- gas-phase reaction SbH2Br → SbH + HBr: ωB97M(2)//PBE0-D3(BJ) (remark: not checked against measurements; the products need a change of spin) enthalpy of activation at 298 K (one step) 215.3 kJ/mol
- formation of [BaF(H2O)7]⁺ from [Ba(H2O)9]²⁺ and F⁻ in aqueous solution with release of 2 H2O: ωB97M-V/SMD//B3LYP-D4 with no outer waters (remark: this method missed its lab check; the method's mean absolute error on like measurements is 8.1 log units) lg K for complex formation at 25 °C 11.2, standard Gibbs energy of reaction (ΔrG°) at 25 °C -64.2 kJ/mol
- adlayer of EtCp on Ir(111), 1.03 nm² cell: optB88-vdW//rev-vdW-DF2 (remark: not checked against measurements; a forced packing, past saturation) average formation energy per adsorbate at a coverage of 3.9 nm⁻², relative to gas-phase CH4 and H2 5.99 eV
- gaseous trihydrido(trimethylamine)aluminium (AlH3(NMe3)), N atom (bonded to 3 C and Al), isolated molecule: RPBE ΔSCF on r²SCAN+rVV10 geometries (remark: its lab check passed, but lacked some of these elements) N 1s ionization potential (IP, relative to vacuum, aligned to one experimental line) 406.52 eV, N 1s binding energy shift relative to N bonded to 3 H in gas-phase NH3 1.00 eV